DFT results

Formula & Space group & System & Functional & Result \\
\hline
rhombohedral FeCoC2O6 & R-3, rhombohedral & biaxially strained by -2.4% in the (0001) plane & SevenNet-l3i5 (machine-learned potential) & energy difference ΔE with respect to the unstrained lattice 8.237 meV atom⁻¹; half-trace of the in-plane stress tensor (compression negative) -5.617 GPa \\
CuPt-ordered InAs0.5Sb0.5 & - & sheared by +2.4% between the [1-100] and [11-20] axes & DFT (LDA) & energy difference ΔE with respect to the unstrained lattice 1.284 meV atom⁻¹; shearing stress 0.578 GPa \\
MoAg & Cmmm & -1% biaxial strain in the (100) plane & MACE-MPA-0 (machine-learned potential) & energy difference ΔE with respect to the unstrained lattice 0.566 meV atom⁻¹; half-trace of the in-plane stress tensor (compression negative) -0.553 GPa \\
monoclinic Pt4Pd3NiSi8 (platinum palladium nickel silicide) & Pm, monoclinic & biaxially strained by +1% in the (001) plane & MACE-MPA-0 (machine-learned potential) & energy difference ΔE with respect to the unstrained lattice 2.379 meV atom⁻¹; half-trace of the in-plane stress tensor (compression negative) 2.558 GPa \\
SiGe & Imm2 & +2% biaxial strain in the (001) plane, other dimensions held & Tersoff (force field) & energy difference ΔE with respect to the unstrained lattice 10.74 meV atom⁻¹; half-trace of the in-plane stress tensor (compression negative) 3.886 GPa \\
β-SnF2 & P212121, orthorhombic & uniaxial ε_[100] = +2%, ε_⊥ = 0 & rev-vdW-DF2 & energy difference ΔE with respect to the unstrained lattice -0.254 meV atom⁻¹; uniaxial stress σ (positive in tension) 0.362 GPa \\
Ta2NbN3 & P-6 & -0.5% biaxial strain in the (0001) plane & SevenNet-l3i5 (machine-learned potential) & energy difference ΔE with respect to the unstrained lattice 0.973 meV atom⁻¹; half-trace of the in-plane stress tensor (compression negative) -2.664 GPa \\
tetragonal SrSbP & P4/nmm, tetragonal & biaxially strained by +1.6% in the (001) plane & LAK & energy difference ΔE with respect to the unstrained lattice 5.081 meV atom⁻¹; half-trace of the in-plane stress tensor (compression negative) 1.716 GPa \\
orthorhombic intermetallic Ti2W3 & Fmmm, orthorhombic & -2.25% biaxial strain parallel to (010), zero out-of-plane strain & EAM (force field) & energy difference ΔE with respect to the unstrained lattice 26.76 meV atom⁻¹; half-trace of the in-plane stress tensor (compression negative) -12.15 GPa \\
rock-salt BaSe & Fm-3m & +1.6% biaxial strain in the (001) plane & MACE-MPA-0 (machine-learned potential) & energy difference ΔE with respect to the unstrained lattice 5.294 meV atom⁻¹; half-trace of the in-plane stress tensor (compression negative) 1.366 GPa \\
hexagonal ordered W0.5Mo0.5N & P63/mmc, hexagonal & biaxially strained by +0.8% in the (0001) plane & PET-MAD-S 1.6 (machine-learned potential) & energy difference ΔE with respect to the unstrained lattice 2.295 meV atom⁻¹; half-trace of the in-plane stress tensor (compression negative) 4.476 GPa \\
trigonal ordered Cd0.5Zn0.5Te & P3m1, trigonal & -1% strain applied along the [11-20] axis & bond-order (force field) & energy difference ΔE with respect to the unstrained lattice 0.268 meV atom⁻¹; uniaxial stress σ (positive in tension) -0.332 GPa \\